DFT results

crystal; space group; system; theory; remark; result
tetragonal Y2SnAlC; P4/mmm; -; WC; -; density of electronic states g(E) within roughly 0.2 eV on either side of the Fermi level 0.504 states/eV per atom
tetragonal TiNb2; I4/mmm; -; PBEsol; -; "density of electronic states g(E) within roughly 0.2 eV on either side of the Fermi level 1.765 states/eV per atom; mean carrier speed at the Fermi energy 3.272 10⁵ m/s; polarization-averaged intraband plasma energy 6.314 eV; unscreened plasma energy in the basal plane 6.809 eV; unscreened plasma frequency along c 5.183 eV; product of resistivity and electron mean free path, averaged over directions 4.929 10⁻¹⁶ Ω m²"
cubic V6SiAs; Pm-3; -; LDA; -; density of electronic states g(E) within roughly 0.2 eV on either side of the Fermi level 1.227 states/eV per atom
rhombohedral KPtF6; R-3; -; OFR2; -; density of electronic states g(E) within roughly 0.2 eV on either side of the Fermi level 1.264 states/eV per atom
tetragonal rutile VO2; -; uniaxial strain ε = -1% along [110]; LAK; -; "density of electronic states g(E) within roughly 0.2 eV on either side of the Fermi level 0.429 states/eV per atom; near-EF spin polarization 100 %; largest on-site spin moment 1.130 Bohr magnetons"
tetragonal ScHfCu2; I4/mmm; -; HSE06; -; "density of electronic states g(E) within roughly 0.2 eV on either side of the Fermi level 0.603 states/eV per atom; mean carrier speed at the Fermi energy 4.663 10⁵ m/s"
rock-salt InTe; -; uniaxial strain ε = -1% along [111]; r2SCAN; -; "density of electronic states g(E) within roughly 0.2 eV on either side of the Fermi level 0.478 states/eV per atom; mean carrier speed at the Fermi energy 9.501 10⁵ m/s; strain energy per atom 0.423 meV/atom; σ (uniaxial, tension positive) -0.426 GPa"
YAgGe; P63mc; -; HSEsol; -; density of electronic states g(E) within roughly 0.2 eV on either side of the Fermi level 0.097 states/eV per atom
trigonal Na2FeO2; P-3m1; -; PBEsol; not the ground state; "density of electronic states g(E) within roughly 0.2 eV on either side of the Fermi level 0.461 states/eV per atom; near-EF spin polarization -79.33 %; largest on-site spin moment 3.812 Bohr magnetons"
cubic Cr3Al; Pm-3n; fixed Cr3Si cell; PBEsol; -; "density of electronic states g(E) within roughly 0.2 eV on either side of the Fermi level 0.647 states/eV per atom; largest on-site spin moment 0.000 Bohr magnetons"
cubic CrPd3; Pm-3m; fixed CrRh3 cell; WC; -; "density of electronic states g(E) within roughly 0.2 eV on either side of the Fermi level 1.195 states/eV per atom; mean carrier speed at the Fermi energy 2.614 10⁵ m/s; near-EF spin polarization 60.15 %; largest on-site spin moment 2.471 Bohr magnetons"
rhombohedral Zr3Nb3Ir2; R32; -; HSE06; -; density of electronic states g(E) within roughly 0.2 eV on either side of the Fermi level 0.594 states/eV per atom
tetragonal Rb2CrBr4; I4/mmm; -; PBEsol; -; "density of electronic states g(E) within roughly 0.2 eV on either side of the Fermi level 0.126 states/eV per atom; near-EF spin polarization 100 %; Voigt–Reuss–Hill shear modulus 7.99 GPa; modulus of elasticity (Hill average) 21.12 GPa; c11 39.59 GPa; c12 10.78 GPa"
hexagonal La2PdCuGe2; P-6m2; pressure: 1.5 GPa; HSE06; -; density of electronic states g(E) within roughly 0.2 eV on either side of the Fermi level 0.369 states/eV per atom
EuAg2Zn2; I4/mmm; on the lattice of CaAg2Zn2; LDA+U+SOC; -; "density of electronic states g(E) within roughly 0.2 eV on either side of the Fermi level 0.494 states/eV per atom; largest on-site spin moment 6.709 Bohr magnetons; largest orbital moment magnitude on any atom 0.040 Bohr magnetons"
tetragonal NiCu3; P4/mmm; -; AM05; -; "density of electronic states g(E) within roughly 0.2 eV on either side of the Fermi level 0.602 states/eV per atom; mean carrier speed at the Fermi energy 4.708 10⁵ m/s; ΔE (vs. I4/mmm phase) 0.60 meV/atom"
cubic Sc2IrAg; Fm-3m; fixed Sc2IrCu cell; vdW-DF-cx; -; "density of electronic states g(E) within roughly 0.2 eV on either side of the Fermi level 0.581 states/eV per atom; mean carrier speed at the Fermi energy 4.846 10⁵ m/s"
hexagonal Nb4InC2Se; P-6m2; -; PBEsol; -; "density of electronic states g(E) within roughly 0.2 eV on either side of the Fermi level 0.384 states/eV per atom; Voigt–Reuss–Hill shear modulus 104.8 GPa; modulus of elasticity (Hill average) 263.8 GPa; c11 308.6 GPa; c12 82.75 GPa; c13 142.1 GPa"
tetragonal YZrPt; P4/nmm; -; rSCAN; -; density of electronic states g(E) within roughly 0.2 eV on either side of the Fermi level 0.897 states/eV per atom
cubic FeGaSn; F-43m; -; r2SCAN; "not the ground state; doubtful"; "density of electronic states g(E) within roughly 0.2 eV on either side of the Fermi level 0.944 states/eV per atom; mean carrier speed at the Fermi energy 3.998 10⁵ m/s"
cubic La2CdSi; Fm-3m; -; BLYP; -; "density of electronic states g(E) within roughly 0.2 eV on either side of the Fermi level 0.833 states/eV per atom; mean carrier speed at the Fermi energy 3.269 10⁵ m/s"
orthorhombic WP2; Immm; fixed TaP2 cell; r2SCAN; -; "density of electronic states g(E) within roughly 0.2 eV on either side of the Fermi level 0.535 states/eV per atom; polarization-averaged intraband plasma energy 3.748 eV; product of resistivity and electron mean free path, averaged over directions 15.30 10⁻¹⁶ Ω m²"
tetragonal Mg4TiAg; P4/mmm; -; r2SCAN+rVV10; -; density of electronic states g(E) within roughly 0.2 eV on either side of the Fermi level 0.578 states/eV per atom
trigonal Hf2ZrCN2; P3m1; -; LDA; -; density of electronic states g(E) within roughly 0.2 eV on either side of the Fermi level 0.278 states/eV per atom